First-principles data

Formula  Symmetry  Case  Theory  Remark  Result
Bi4Se3Te3  Cm  Ge substituting for Bi (site 3 of 4), 1 in 12  PBEsol+D3(BJ)  doubtful: the moment doesn't fit the electron count, so bands are partly filled on this k-mesh  net spin magnetization integrated over the cell 0.554 μB; largest local magnetic moment (spin contribution) 0.054 μB
B2 AlIr  Pm-3m, No. 221  (110)-oriented surface, 10.5 Å thick film  GGA-PBE  doubtful: it includes the strain energy of another functional's geometry  surface formation energy 1.83 J/m2
C15 Ni2Ca  Fd-3m, No. 227  Mn_{Ni}, 25% Mn substitution  GGA-PBE  -  density of states N(E) averaged over approximately EF ± 0.4 eV 0.636 states/eV per atom; electron spin polarization in an energy window around EF -13.70 %; net spin magnetization integrated over the cell 3.983 μB; largest local magnetic moment (spin contribution) 3.284 μB
In4AlP2As3  C2  -  PBE0@PBE  -  theoretical minimum direct band gap 1.797 eV
CdSe  Fm-3m  (001) surface, 14.3 Å film  PBEsol+D3(BJ)  doubtful: it includes the strain energy of another functional's geometry  surface formation energy 0.65 J/m2
rhombohedral In4Ca4Sb3As  R3m, No. 160  -  GGA-PBEsol  -  S-wave velocity of the polycrystalline material 2.211 km/s; Debye temperature (elastic) 236.2 K
monoclinic VBi2AsO8  C2, No. 5  H_{i}^{×}, periodic cell with 24 atoms  GGA-PBE  -  largest atomic shift in the host crystal 0.489 Å
BiSbSeTe2  -  Sb_{Bi}^{×} in a sheet, relative to the pure elements, supercell of 35 atoms  SCAN  doubtful: it includes the strain energy of another functional's geometry  E_form 0.17 eV
orthorhombic AgInS2 (silver indium disulfide)  Pna21, No. 33  -  PW91  doubtful: it includes the strain energy of another functional's geometry  formation energy per atom -0.44 eV atom⁻¹
monoclinic BiSb3Te6  Pm, No. 6  nanosheet, 1 ML  HSE06+D3(BJ)  -  ionization energy 5.26 eV
monoclinic VTa4TiC4  C2/m, No. 12  -  PET-OMAD-S (machine-learned potential)  -  formation energy per atom -0.70 eV atom⁻¹
HfSSe  P3m1  sheet, 4 layers  PBE+D3(BJ)  doubtful  CBM depth below vacuum 5.15 eV
Cs2BrI  P4/mmm  (110) surface, 12.4 Å film  r²SCAN  -  CBM depth below vacuum 0.98 eV
Ta2W2Mo  Cm  (010) surface, 4.5 Å film  r²SCAN+rVV10  -  work function Φ 4.71 eV
HfPtSi2  Pmn21  (100) surface, 8.2 Å film  LDA  -  work function Φ 4.50 eV
rhombohedral Cd5SSe4  R3m, No. 160  -  GGA-PBE  -  single-crystal elastic constant C13 31.77 GPa; single-crystal elastic constant C33 77.46 GPa; single-crystal elastic constant C44 12.99 GPa
rhombohedral SnPbSeTe  R3m, No. 160  (11-20)-oriented surface, 4.4 Å thick film  SCAN  -  CBM depth below vacuum 3.53 eV
orthorhombic Zn2SSe  Pmc21, No. 26  (010)-oriented surface, 20.2 Å thick film  PBE+D3(BJ)  -  ionization energy 5.66 eV
AlInO3  R3c  -  LDA  -  theoretical minimum direct band gap 2.342 eV
monoclinic Pt3Ge  C2/m, No. 12  (010)-oriented surface, 3.9 Å thick film  GGA-PBEsol  -  nearest-neighbor distance averaged over all atoms 2.396 Å; geometric slab thickness excluding atomic radii 3.158 Å; minimum distance between any two atoms 2.331 Å
tetragonal silicon(IV) sulfide  -  (110)-oriented surface, 9.5 Å thick film  r²SCAN  -  surface formation energy 0.67 J/m2
monoclinic Sn4P4I3Br  Cm, No. 8  -  rev-vdW-DF2  doubtful: it includes the strain energy of another functional's geometry  formation energy referenced to the Cm phases of SnPI and SnPBr -1.761 meV atom⁻¹
trigonal Li2ZrF6 (dilithium hexafluorozirconate)  P-31m, No. 162  (10-10)-oriented surface, 8.6 Å thick film  GGA-PBEsol  -  surface formation energy 0.28 J/m2
hexagonal CsCdBr3 (cesium cadmium tribromide)  P63/mmc, No. 194  In_{Cd}, 1/6 substitution  GGA-PBEsol  -  net spin magnetization integrated over the cell 1 μB; largest local magnetic moment (spin contribution) 0.345 μB
tetragonal SnHfS4  P-421m, No. 113  -  GGA-PBE  -  V/N 23.5 Å3/atom
Pd2PbGe  Pmn21  -  LDA  -  V/N 17.8 Å3/atom
Co2HfSi2  I4/mmm  (100) surface, 3.7 Å film  r²SCAN  -  surface formation energy 2.57 J/m2
monoclinic Cu2Li3Cl5  C2/m, No. 12  -  GGA-PBEsol  -  average electron effective mass 0.52 m_e
tetragonal Ni2HfSi2  I4/mmm, No. 139  -  GGA-PBE  -  density of states N(E) averaged over approximately EF ± 0.4 eV 0.534 states/eV per atom
orthorhombic NiGe  Pnma  (100) surface, 13.3 Å film  GGA-PBE  -  surface formation energy 1.85 J/m2
hexagonal GaBa3N3  P63/m, No. 176  (0001)-oriented surface, 14.2 Å thick film  LAK  doubtful: it includes the strain energy of another functional's geometry  surface formation energy 0.40 J/m2
GaSb (gallium(III) antimonide)  -  (110)-cut slab, film thickness ~9 Å  GGA-PBEsol  -  theoretical minimum direct band gap 0.980 eV